Calculated properties

- La2TiN3 (Immm): r²SCAN density 6.38 g/cm3, energy above the lowest-energy combination of other phases 112 meV/atom
- CaTm4OsTe4 (I4/m, #87): r2SCAN+rVV10 V/N 28.4 Å³ per atom
- La4CuP4O (C2/m): r2SCAN+rVV10 E_form -1.80 eV atom⁻¹
- LaMgCo2 (Pmma), double counting: fixed, bands: pbesol, kelvin: 600: PBEsol+DMFT at 600 K with a fixed double counting, paramagnetic PM-state E_gap (DMFT) 0.0 eV, mass enhancement m*/m from DFT+DMFT 2.20, DMFT Sommerfeld coefficient per mole of formula units 62.8 mJ/(mol K²), largest dynamically screened local magnetic moment along a single axis in the paramagnetic phase (DMFT) 0.83 Bohr magnetons, largest instantaneous local magnetic moment along one axis from DMFT 1.60 Bohr magnetons
- LuFeAl2 (Cmcm, #63): r²SCAN V/N 17.4 Å³ per atom
- YIn3O6 (Ia-3, #206): r²SCAN E_form -2.31 eV atom⁻¹
- Ba3Zn2O5 (P2_1/c, #14): r²SCAN V/N 17.3 Å³ per atom
- AlVO2(BO3) (Pmma, #51): r2SCAN+U V/N 10.4 Å³ per atom